Computed values

ordered Hg0.75Cd1.25AsBr (P2/m, No. 10) | r2SCAN+rVV10 | volume 28.9 Å^3/atom
Sr2PrY2As4Br (P63/mmc, No. 194) | r2SCAN+rVV10 | volume 28.1 Å^3/atom